When Ca₂Cu₃Zn₈Al₆ [#166] (pair: Al Zn) is calculated with PET-MAD, in a cluster expansion on structures that the potential relaxed and DFT didn't (remark: not scaled to DFT), the chemical ordering energy from a cluster expansion fitted to a machine-learning potential and rescaled to DFT is -3 meV/atom.

We ran PET-MAD, in a cluster expansion on structures that the potential relaxed and DFT didn't on Ca₂YCu₂Si₂S [#166] (pair: Ca Y) (remark: not scaled to DFT) and found that its chemical ordering energy from a cluster expansion fitted to a machine-learning potential and rescaled to DFT is 40 meV/atom.